First-principles data

* YAl3N4 (No. 8), substitutional manganese on the aluminum site (Mn_Al), an ordered alloy, on the 2a site with 4 N neighbours at a mean 1.95 Å, in the growth that favours it most, with chemical potentials relative to the elements of -0.43 eV for Mn and -2.23 eV for Al: r²SCAN with HSE06 band edges (remark: the host itself is unstable; the chemical potentials are unsure; an unsure finite-size correction; not checked against measurements) formation energy with Fermi level at valence band top (charge +4) -2.27 eV
* cubic lanthanum sesquioxide, palladium interstitial (Pd_i), in the growth that favours it most, with chemical potentials relative to the elements of 0 eV for Pd: r²SCAN with HSE06 band edges (remark: a lower state may be missing; not checked against measurements) formation energy with Fermi level at valence band top (charge +3) -2.99 eV, formation energy with Fermi level at valence band top (charge +2) -1.90 eV, formation energy with Fermi level at valence band top (charge +1) 0.16 eV, formation energy with Fermi level at valence band top (charge 0) 2.21 eV, formation energy with Fermi level at valence band top (charge -1) 6.73 eV, formation energy with Fermi level at valence band top (charge -3) 15.14 eV
* GaAl3P4 (No. 215), substitutional iodine on the phosphorus site (I_P), an ordered alloy, in the growth that favours it most, with chemical potentials relative to the elements of -1.06 eV for I and -1.05 eV for P: r²SCAN with HSE06 band edges (remark: not converged with the cell's size; not checked against measurements) formation energy with Fermi level at valence band top (charge +2) -0.25 eV, formation energy with Fermi level at valence band top (charge +1) 1.68 eV, formation energy with Fermi level at valence band top (charge 0) 3.37 eV, formation energy with Fermi level in mid gap 2.06 eV
* MgZn7Se8 (No. 216), substitutional tin on the selenium site (Sn_Se), an ordered alloy, on the 16e site with 4 Zn neighbours at a mean 2.47 Å, in the growth that favours it most, with chemical potentials relative to the elements of 0 eV for Sn and -1.7 eV for Se: r²SCAN with HSE06 band edges (remark: an unsure finite-size correction; not checked against measurements) formation energy with Fermi level at valence band top (charge +4) 0.05 eV, formation energy with Fermi level at valence band top (charge +3) 0.51 eV
* MgZnO2 (Pmc21), F on O's site, an ordered alloy, on the 2a site with 2 Mg + 2 Zn neighbours at a mean 1.98 Å, in the growth that favours it most, with chemical potentials relative to the elements of -4.43 eV for F and -3.28 eV for O: r²SCAN with HSE06 band edges (remark: the host itself is unstable; the chemical potentials are unsure; not checked against measurements) formation energy with Fermi level at valence band top (charge +1) -2.21 eV, formation energy with Fermi level in mid gap -0.28 eV
* monoclinic zirconium(IV) oxide, substitutional erbium on the zirconium site (Er_Zr), with the pure elements as reservoirs: DFT-HSE06 (remark: a hybrid suits this metal reservoir poorly; the guest's 4f shell is frozen; not checked against measurements) formation energy with Fermi level at valence band top (charge +2) 1.40 eV, formation energy with Fermi level at valence band top (charge +1) 1.85 eV
* α-germanium(II) selenide, substitutional silicon on the selenium site (Si_Se), in the growth that favours it most, with chemical potentials relative to the elements of -0.61 eV for Si and -0.45 eV for Se: r²SCAN+rVV10 with HSE06 band edges (remark: not checked against measurements) formation energy with Fermi level at valence band top (charge +2) 2.40 eV, formation energy with Fermi level at valence band top (charge +1) 2.70 eV
* GeAsSe (Pnna), interstitial Si, with the pure elements as reservoirs: DFT-HSE06 (remark: a lower state may be missing; not checked against measurements) formation energy with Fermi level at valence band top (charge +4) 0.30 eV, formation energy with Fermi level at valence band top (charge +2) 0.47 eV, formation energy with Fermi level at valence band top (charge -2) 5.68 eV
* lead zirconate titanate 50/50 (Pb2ZrTiO6) (No. 160), substitutional beryllium on the zirconium site (Be_Zr), in the growth that favours it most, with chemical potentials relative to the elements of -4.85 eV for Be and -9.04 eV for Zr: r²SCAN with HSE06 band edges (remark: not checked against measurements) formation energy with Fermi level at valence band top (charge -2) 3.56 eV, formation energy with Fermi level in mid gap -0.31 eV
* α-gallium sesquioxide (No. 167), substitutional silicon on the oxygen site (Si_O), in the growth that favours it most, with chemical potentials relative to the elements of -2.39 eV for Si and -3.34 eV for O: r²SCAN with HSE06 band edges (remark: not checked against measurements) formation energy with Fermi level at valence band top (charge +2) 0.13 eV
* wurtzite GaN (P63mc), Si on N's site, in the growth that favours it most, with chemical potentials relative to the elements of -1.24 eV for Si and -1.3 eV for N: r²SCAN with HSE06 band edges (remark: an unsure finite-size correction; not checked against measurements) formation energy with Fermi level at valence band top (charge +3) 3.29 eV
* Zn4SeS3 (No. 215), substitutional phosphorus on the sulfur site (P_S), an ordered alloy, with the pure elements as reservoirs: DFT-HSE06 (remark: not converged with the cell's size; not checked against measurements) formation energy with Fermi level at valence band top (charge +1) 2.38 eV
* BiSbTe3 (P2/m), Sc on Sb's site, an ordered alloy, in the growth that favours it most, with chemical potentials relative to the elements of -3.61 eV for Sc and -0.33 eV for Sb: r²SCAN+rVV10 with HSE06 band edges (remark: an unsure finite-size correction; not checked against measurements) formation energy with Fermi level at valence band top (charge +2) 1.03 eV, formation energy with Fermi level at valence band top (charge 0) 0.17 eV, formation energy with Fermi level in mid gap 0.17 eV
* InAl3P4 (P-43m), K on In's site, an ordered alloy, with the pure elements as reservoirs: DFT-HSE06 (remark: not checked against measurements) formation energy with Fermi level at valence band top (charge -2) 6.45 eV
* rock-salt lead monoselenide (No. 225), substitutional niobium on the lead site (Nb_Pb), in the growth that favours it most, with chemical potentials relative to the elements of -0.69 eV for Nb and 0 eV for Pb: r²SCAN+rVV10 with HSE06 band edges (remark: not checked against measurements) formation energy with Fermi level at valence band top (charge +3) -0.18 eV, formation energy with Fermi level at valence band top (charge +2) 0.32 eV, formation energy with Fermi level in mid gap 0.90 eV
* bixbyite In2O3 (Ia-3), N on O's site, in the growth that favours it most, with chemical potentials relative to the elements of -1.03 eV for N and -3.07 eV for O: r²SCAN with HSE06 band edges (remark: an unsure finite-size correction; not checked against measurements) formation energy with Fermi level at valence band top (charge +5) -2.19 eV, formation energy with Fermi level at valence band top (charge +4) -1.41 eV
* hafnium zirconate (HfZrO4) (No. 2), chromium interstitial (Cr_i), an ordered alloy, with the pure elements as reservoirs: DFT-HSE06 (remark: a lower state may be missing; a hybrid suits this metal reservoir poorly; not checked against measurements) formation energy with Fermi level at valence band top (charge 0) 3.94 eV, formation energy with Fermi level at valence band top (charge -1) 9.06 eV
* Ga3AlP4 (No. 215), palladium interstitial (Pd_i), an ordered alloy, in the growth that favours it most, with chemical potentials relative to the elements of -0.74 eV for Pd: r²SCAN with HSE06 band edges (remark: not converged with the cell's size; a lower state may be missing; not checked against measurements) formation energy with Fermi level at valence band top (charge +1) 1.91 eV
* Al8SbAs7 (No. 216), boron interstitial (B_i), an ordered alloy, in the growth that favours it most, with chemical potentials relative to the elements of -0.05 eV for B: r²SCAN with HSE06 band edges (remark: a lower state may be missing; not checked against measurements) formation energy with Fermi level at valence band top (charge +1) 3.02 eV, formation energy with Fermi level at valence band top (charge 0) 4.30 eV, formation energy with Fermi level at valence band top (charge -1) 5.59 eV, formation energy with Fermi level at valence band top (charge -2) 8.13 eV, formation energy with Fermi level at valence band top (charge -3) 9.74 eV, formation energy with Fermi level in mid gap 3.85 eV
* rhombohedral BaTiO3 (R3m), Fe on Ti's site, in the growth that favours it most, with chemical potentials relative to the elements of -3.17 eV for Fe and -8.9 eV for Ti: r²SCAN with HSE06 band edges (remark: not converged with the cell's size; not checked against measurements) formation energy with Fermi level at valence band top (charge +3) -1.96 eV
* MgZn3Se4 (No. 215), substitutional phosphorus on the magnesium site (P_Mg), an ordered alloy, in the growth that favours it most, with chemical potentials relative to the elements of 0 eV for P and -2.59 eV for Mg: r²SCAN with HSE06 band edges (remark: not checked against measurements) formation energy with Fermi level at valence band top (charge +2) 0.18 eV, formation energy with Fermi level at valence band top (charge +1) 0.79 eV, formation energy with Fermi level at valence band top (charge 0) 2.53 eV, formation energy with Fermi level at valence band top (charge -1) 4.67 eV, formation energy with Fermi level at valence band top (charge -2) 7.55 eV, formation energy with Fermi level in mid gap 2.11 eV
* InAl3As4 (No. 215), substitutional germanium on the arsenic site (Ge_As), an ordered alloy, with the pure elements as reservoirs: DFT-HSE06 (remark: not converged with the cell's size; not checked against measurements) formation energy with Fermi level at valence band top (charge +1) 2.12 eV
* Aurivillius-phase SrBi2Ta2O9 (Cmc21), interstitial N, in the growth that favours it most, with chemical potentials relative to the elements of -1.03 eV for N: r²SCAN with HSE06 band edges (remark: a lower state may be missing; not checked against measurements) formation energy with Fermi level at valence band top (charge +4) -2.91 eV, formation energy with Fermi level at valence band top (charge +3) -1.95 eV, formation energy with Fermi level at valence band top (charge +2) 0.34 eV, formation energy with Fermi level at valence band top (charge +1) 2.39 eV, formation energy with Fermi level at valence band top (charge 0) 4.18 eV, formation energy with Fermi level at valence band top (charge -1) 6.40 eV
* Ge4SeS3 (No. 2), substitutional lithium on the germanium site (Li_Ge), an ordered alloy, on the 2i site with 3 S neighbours at a mean 2.44 Å, in the growth that favours it most, with chemical potentials relative to the elements of -2.18 eV for Li and 0 eV for Ge: r²SCAN+rVV10 with HSE06 band edges + a hydrogenic model with r²SCAN's band mass (remark: not checked against measurements) formation energy with Fermi level at valence band top (charge 0) 0.95 eV